## Cs2Ag2SnS4 (P2/c), element: Ag, temperature: 600, vacancies: 0
PET-MAD, by classical dynamics results
remark: an upper limit
log₁₀ of the silver tracer diffusion coefficient D* (or its upper limit) in the pristine crystal at 600 K, from MD with a universal interatomic potential: -8.08 cm²/s
base-10 logarithm of the silver ionic conductivity (or its upper limit) in the pristine crystal at 600 K from molecular dynamics with a universal interatomic potential: -3.39 S/cm

## K2AgYBr6 (P2_1/c), element: Ag, temperature: 600, vacancies: 0
PET-MAD, by classical dynamics results
remark: an upper limit
log₁₀ of the silver tracer diffusion coefficient D* (or its upper limit) in the pristine crystal at 600 K, from MD with a universal interatomic potential: -7.68 cm²/s
base-10 logarithm of the silver ionic conductivity (or its upper limit) in the pristine crystal at 600 K from molecular dynamics with a universal interatomic potential: -3.73 S/cm

## KAg3SnS4 (I222), element: Ag, temperature: 600, vacancies: 0
PET-MAD, by classical dynamics results
remark: an upper limit
log₁₀ of the silver tracer diffusion coefficient D* (or its upper limit) in the pristine crystal at 600 K, from MD with a universal interatomic potential: -4.92 cm²/s
base-10 logarithm of the silver ionic conductivity (or its upper limit) in the pristine crystal at 600 K from molecular dynamics with a universal interatomic potential: 0.41 S/cm